Computed values

At the HSE06 level, BaIrO6Si (P312) shows a bulk modulus B0 of 118 GPa. At the HSE06+D3(BJ) level, PSe2TiZr (P2/m) shows a bulk modulus B0 of 67 GPa. At the rVV10 level, Mo4Se5Te3 (P3m1) shows a bulk modulus B0 of 46 GPa. According to MACE-MPA-0 (machine-learned potential), KLaO2 (P63/mmc) has a bulk modulus B0 of 63 GPa. At the rVV10 level, Hf2SSeTe2 (Pm) shows a bulk modulus B0 of 32 GPa. According to PBEsol, ZrPd2Cu (I4/mmm) has a bulk modulus B0 of 180 GPa. At the rVV10 level, NiTeW (P3m1) shows a bulk modulus B0 of 86 GPa. According to HSE06, CoLuZn (Imma) has a bulk modulus B0 of 106 GPa. According to PET-MAD-S 1.6 (machine-learned potential), Ti2W5 (R-3m) has a bulk modulus B0 of 205 GPa. According to PBEsol, MgBeGe2As3P (P1) has a bulk modulus B0 of 68 GPa. According to SevenNet-l3i5 (machine-learned potential), B2OPbS5Zr (P1) has a bulk modulus B0 of 31 GPa. At the MACE-MPA-0 (machine-learned potential) level, Al3B2P4Sb (R3m) shows a bulk modulus B0 of 81 GPa.